Calculated properties

* Pb₂SO₄F₂ (#15), (001) surface plane, 4.1 Å slab: r²SCAN E_vac − E_VBM 6.7 eV
* HgGeSe (#156), (11-20) surface plane, 7.9 Å slab: MS0 E_vac − E_VBM 4.8 eV
* Ge₂Si (#141), (101) surface plane, 7.7 Å thick hydrogen-passivated film: PBEsol E_vac − E_VBM 4.5 eV
* Rb₂FrBr₃ (#164), (10-10) surface plane, 17.1 Å slab: r²SCAN E_vac − E_VBM 5.0 eV
* GaHg₂CsTe₄ (#23), (001) surface plane, 9.4 Å slab: PBEsol+D3 E_vac − E_VBM 5.3 eV
* LaZnSi (I-4m2), (100) surface, 4.2 Å film: HSE06 (remark: doubtful: this k-mesh is coarse for a metal) E_vac − E_VBM 3.0 eV
* NiY₂As₂ (#194), (11-20) surface plane, 6.1 Å slab: HSE03 E_vac − E_VBM 4.0 eV
* K₂CsAsO₄ (#121), (100) surface plane, 15.9 Å slab: r²SCAN E_vac − E_VBM 5.4 eV
* Sr3As2 (P-3m1), (0001) surface, 20.2 Å film: TASK E_vac − E_VBM 2.7 eV
* Ni₂CoVSi₅ (#44), (010) surface plane, 3.8 Å slab: TM E_vac − E_VBM 4.5 eV
* Bi₂PdRuHf₂ (#122), (010) surface plane, 4.5 Å slab: HISS+SOC E_vac − E_VBM 4.2 eV
* PdLi₂I₆ (#162), nanosheet, 1-layer slab: HISS+SOC E_vac − E_VBM 6.5 eV
* Ca2CdAsBi (Cmc21), (110) surface, 8.6 Å film: N12 E_vac − E_VBM 2.8 eV
* RbHS (P21/m), (010) surface, 15.1 Å film: r²SCAN E_vac − E_VBM 4.8 eV
* InGa2As3 (C2), (100) surface, 18.4 Å film: HSE06 E_vac − E_VBM 5.2 eV
* Sc₂Te₃ (#71), (010) surface plane, 14.4 Å slab: vdW-DF-cx E_vac − E_VBM 4.9 eV
* AlSiP₃ (#62), (100) surface plane, 8.8 Å slab: WC (remark: doubtful: the cells may differ in a second way, such as a distortion that only some of them made, so their differences needn't come from the stated change) E_vac − E_VBM 4.7 eV
* NaPSe₃ (#12), (010) surface plane, 7.7 Å slab: r²SCAN E_vac − E_VBM 4.7 eV
* HfCu₂S₃ (#11), (100) surface plane, 12.1 Å slab: rev-vdW-DF2 E_vac − E_VBM 5.1 eV
* CdK₂SbH (#11), (010) surface plane, 9.6 Å slab: HSE06 E_vac − E_VBM 3.7 eV
* RbAgS3 (C2/c), (001) surface, 7.0 Å film: HISS E_vac − E_VBM 5.2 eV
* CsPbTlBr6 (P312), (11-20) surface, 3.8 Å film: r²SCAN+rVV10 E_vac − E_VBM 6.7 eV
* BiSrLi (#129), (100) surface plane, 7.2 Å slab: PBEsol+D3 E_vac − E_VBM 3.1 eV
* KNOF₂ (#62), (100) surface plane, 10.3 Å slab: HSE06 E_vac − E_VBM 7.9 eV